DFT results

compound; symmetry; case; method; remark; result
gas-phase abstraction Ir(Me-amd)(CO)2 + O → Ir(CH3NC(CH3)NCH2)(CO)2 + OH; -; Me-amd: N,N'-dimethylacetamidinate; transition-state theory with Eckart tunneling on ωB97M-V//ωB97X-D3(BJ); "not checked against measurements; in ωB97M-V at 300 °C it's limited by collisions, so only an upper bound; overstated, as the saddle lies below the reactants; the pair may be trapped as a complex"; "log10(k_∞/k_coll) at 100 °C 0.0; log10(k_∞/k_coll) at 200 °C 0.0; log10(k_∞/k_coll) at 300 °C -0.1; log10(k_∞/k_coll) at 400 °C -0.4"
4H-SiC; -; (H_i–Al_Si) defect complex, at the k site of Si, total magnetic moment 1 μ_B for q = -1 and 0 μ_B for q = -2; DD-r2SCAN; "one charge is never the lowest (negative U); the pair isn't bound at some charges; such values missed their lab check"; "0 K emission peak width (FWHM) for capture of a CBM electron by the -1 charge state 0.59 eV; spectral width of the emission at T = 0 K (h⁺ capture, initial q = -2) 0.48 eV"
an O vacancy near the interface of HfO2 on Ga-terminated GaAs(001); -; 3.5 Å into the amorphous HfO2 from interface 2, the lower cation-terminated (001) face of GaAs against HfO2, at a site bonded to 2 Hf; HSE06 hybrid DFT; one site in one model; "spin-only total magnetic moment of the supercell, charge state +1 1 μB; minimum Hf–Hf distance across the vacancy (q = +1) 3.79 Å; largest atomic Hirshfeld spin population, on Hf, charge state +1 0.35 μB"
a-HfO2 (6.7 OH/nm²); -; "N atom (in C6H19AlN3; bonded to 2 C and Al, and to Hf of the surface) of reacted Al(NMe2)3 (turned into C6H19AlN3 (with H from the slab, on Hf and O)), adsorbate coverage of 0.84 per nm²"; r2SCAN ΔSCF on r2SCAN+rVV10 geometries; "its lab check passed, but had no case like this; one small patch, and a learned potential made the glass; other products may be lower"; E_B(N 1s) (adsorbate-free surface E_vac = 0, calibrated to one experimental line) 403.60 eV
MgO; Fm-3m, #225; (N_O–B_Mg) defect complex, charge +1, spin 1/2, about Cs symmetry, nucleus: Mg with 5 O at 2.04 to 2.13 Å and 1 N at 2.25 Å, 2.25 Å from the atom with the most spin, mean of 2 alike; r2SCAN on HSE06 geometries; this charge is never the stable one; "magnesium-25 quadrupole coupling constant eQV_zz/h 3.74 MHz; Voronoi spin population of the atom 0.006 electrons"
α-cristobalite SiO2(101) with 4.9 single silanols per nm²; -; "reaction O-Si(OEt)3* + NH2 → O-Si(OEt)2(OCHMe)* + NH3 (hydrogen abstraction by a radical; following O-H* + Si(OEt)4 → O-Si(OEt)3* + EtOH; the grafted Si is bonded to one O of the surface), 1.63 nm² cell"; rev-vdW-DF2//r2SCAN+rVV10; not checked against measurements; "net energy change from isolated reactants to isolated products -0.55 eV; pre-desorption reaction energy E_rxn (vs. separated reactants) -0.81 eV; desorption energy E_des of the gaseous product 0.26 eV"
Au single atom on pristine 1T-phase PtSe2 monolayer, free-standing; -; -; HSE06+rVV10 on r2SCAN+rVV10 geometries; "the same calculation in r2SCAN+rVV10 missed its lab check; may not be converged"; transition-state energy for penetration relative to the free atom 0.84 eV
Ge(100)-(2×1):H,OH with one of each on every dimer and all OH along the same edge of the row; -; "surface O atom (bonded to H and Ge, and to In of the adsorbate; 0.3 Å above the adsorbate-free surface's top heavy atom) beside reacted InMe3 (split into C2H6In (on O) and CH3 (on Ge)), adsorbate coverage of 0.78 per nm²"; r2SCAN ΔSCF on r2SCAN+rVV10 geometries; "its lab check passed, but had no case like this; other products may be lower"; E_B(O 1s) (adsorbate-free surface E_vac = 0, calibrated to one experimental line) 536.81 eV
the reactant complex of the gas-phase abstraction IrH(CO)4 + NH2 → Ir(CO)4 + NH3; -; doublet; ωB97X-D3(BJ); -; "molar entropy at 298 K and 1 bar referenced to the isolated reactants -103.9 J/(mol K); q_Hirshfeld (first reactant fragment) 0.01 e; integrated spin density on the atoms of reactant 1 0.05"
normal Ga-O bond in the near-interface region of Al2O3 on GaN(0001); -; 0.1 Å into the amorphous Al2O3 from interface 1, the Ga face, (0001), of GaN against Al2O3, total charge 0, reaction: among the atoms of Ga-O + HF, a step that breaks Ga-O, Al-F, O-H and Al-F and forms Ga-F, O-H, O-Al and O-Al; HISS; "one path at one site in one model; a more direct path may be much lower; not checked against measurements"; "energy barrier from the initial state to the transition state 2.14 eV; E_TS − E_FS 0.86 eV"
cubic BN (F-43m) with C at 6.25% of the N positions and a dopant density of 5.3 × 10²¹ /cm³; -; neutral dopants arranged periodically, fixed undoped r2SCAN cell, without spin-orbit interaction; TASK on r2SCAN geometries; not checked against measurements; VBM position above E_F in the charged, jellium-compensated undoped cell with the same hole count 0.516 eV
InSb (F-43m) with Al on 3.12% of the In sites (4.5×10²⁰ cm⁻³); -; periodic array of neutral dopants, at the undoped r2SCAN+rVV10 lattice, no spin-orbit coupling; LAK on r2SCAN geometries; not checked against measurements; impurity potential seen by electrons 0.74 eV from E_C at a crystal momentum transfer of 0.83 Å⁻¹ (rms matrix element × V_cell) 31 eV Å³
ZrSSe (S-Zr-Se from the bottom) on SnS2 bilayer in AbC CbA stacking; -; anion positions in capital letters, lowest plane first, strained to remove the lattice mismatch; DFT-LDA; not checked against measurements; "relative stacking energy (AbC AcB set to zero) 50.20 meV per unit cell; interlayer spacing d (between the facing atomic planes) 3.447 Å; Δφ (electrostatic potential in vacuum, above minus below) -174.1 mV"
clean AlN(10-10) surface; -; Xe atom (bonded to Al of the surface) of reacted XeF2 (split into Xe (on Al) and 2 × F (on Al)), adsorbate coverage of 1.08 per nm²; r2SCAN ΔSCF on r2SCAN+rVV10 geometries; "not checked against measurements; other products may be lower"; "ΔE_B(Xe 3d5/2) relative to Xe bound to 2 F in XeF2(g) -3.99 eV; initial-state contribution to the Xe 3d5/2 core-level shift relative to Xe bonded to 2 F in gas-phase XeF2 -2.60 eV; electronic relaxation part of the xenon 3d5/2 XPS shift, referenced to Xe attached to 2 F in XeF2 vapour -1.39 eV"
amorphous InGaZnO4 with a surface OH density of 6.9 nm⁻²; -; "band of the O-H stretch of hydrogen-bonded OH bonded to two Zn (the lower in wavenumber of 2 such; one mode per cell) at the reacting site after the step O-MoO2Cl* + H2O → O-MoO2(OH)* + HCl (earlier: MoO2Cl2 binds at O-H and loses Cl as HCl), in-plane cell area of 1.2 nm²"; r2SCAN+rVV10; "such values missed their lab check in r2SCAN+rVV10; one small patch, and a learned potential made the glass; the product may have lower forms; rough for a hydrogen-bonded group"; Morse-estimated fundamental ν_01 3372 cm-1
A-La2O3; -; C_O center, total spin moment of 0 μB in the +6 charge state and 1 μB in the +5 charge state, with a metastable structure in the +6 charge state; HISS; "one charge is never the lowest (negative U); an unsure charge correction; such values missed their lab check"; "reorganization energy in charge state +6, from the optimized geometry of charge state +5 2.41 eV; S (q = +6, from the q = +5 geometry) 56; effective phonon energy ħΩ in charge state +6, along the +6/+5 configuration coordinate 42 meV; reorganization energy in charge state +5, from the optimized geometry of charge state +6 1.70 eV; S (q = +5, from the q = +6 geometry) 37; effective phonon energy ħΩ in charge state +5, along the +6/+5 configuration coordinate 44 meV"
Pca2_1 ZrO2 (111) slab in vacuum (6 cation layers); -; polar axis c, 1 OH⁻ on the positive face and 1 H⁺ on the negative face, with 2 Y for Zr and 1 O vacancy per 46 Å² cell, dopants in the outermost cation layer at the positive face; LDA on r2SCAN+rVV10 geometries; "not checked against measurements; includes a lasting rearrangement of the host; sensitive to the arrangement of H"; Δ[E_vac(+P face) − E_vac(−P face)] on doping -0.80 eV
splitting of the silicon–hydrogen bond of Si(OSiH3)(SiH3)2–H (a cluster mimicking the native oxide film on silicon) by HF2⁻ in water; -; associative attack at 1 molar etchant, with 3 more water molecules included explicitly; ωB97M-V/SMD//B3LYP-D4; "this method missed its lab check; the change with temperature is unreliable"; "ΔG‡(80 °C, largest rise from reactants or any earlier minimum) 73.9 kJ mol⁻¹; log₁₀(k_TST/s⁻¹) per bond (80 °C, [etchant] = 1 M) 1.9"
Ni3Si; Pm-3m; dissolved Pt, rich limits set by the pure elements or spontaneous vacancies, ignoring other compounds; optB86b-vdW on r2SCAN geometries; not checked against measurements; "activation energy for interstitial diffusion at equilibrium under Ni-rich conditions, referenced to the most stable site 4.49 eV; activation energy for interstitial diffusion at equilibrium under Si-rich conditions, referenced to the most stable site 5.09 eV"
β-Si3N4(0001) terminated with 6.0 NH2/nm² and 6.0 NH/nm²; -; etch step (*N)2(*NH)SiF + HCl(g) → (*N)(*NH)SiClF + *NH (HCl breaking the Si-N back bond (to *N)), surface area of 1.50 nm² per cell; HSE06-D3(BJ)//r2SCAN+rVV10; not checked against measurements; "reaction energy relative to the separated reactants 1.25 eV; ΔE (separated reactants → product, best site) 0.54 eV"
substitutional Se replacing the dangling-bond N of the Ga3 back-bonded site near a SiO2–polar GaN interface; -; depth 1.0 Å in the GaN, N-polar (000-1) face against SiO2, interface 2; HSE06 hybrid DFT; "one site in one model; a metastable level; includes a wider rearrangement of the stack; its depth differs with its charge; this method missed its lab check"; +2/+1 trap level above the GaN valence band edge 0.63 eV
W interstitial in a-SiO2; -; 0 charge state, average over supercells; r2SCAN+rVV10 on r2SCAN geometries; "not checked against measurements; a learned potential made the glass; an electronic state is unsure; a lower path may be missing"; activation barrier for moving 10 Å from the ground-state site 2.96 eV
Pca2_1 ZrO2 (101) slab in vacuum (8 cation layers); -; [001] polar axis, added O coverage of 1 per 37 Å² on each face, bound as peroxide; one-shot HSE06 on r2SCAN+rVV10 orbitals and geometries; "not checked against measurements; the bare film is only metastable; it may have no barrier to the lower form; only metastable"; ionisation energy minus that of the adsorbate-free film (taken from the bulk valence band edge, mean of both sides) 0.49 eV
aqueous cleavage of the Ge-H bond of GeH2(GeH3)-H (a cluster model of germanium) by HF with H3O⁺; -; extra explicit H2O: 3, etchant: 1 mol/L, preassociated, pathway: direct, no adduct; LC-ωPBE-D3(BJ)/SMD//B3LYP-D4; "this method missed its lab check; ωB97M-V's barriers for Ge and SiGe are far above those from measured etch rates"; "ΔG‡(25 °C, largest rise from reactants or any earlier minimum) 137.9 kJ mol⁻¹; log10 of the per-bond transition state theory rate in s⁻¹ at 25 °C with 1 M preformed etchant complex -11.4"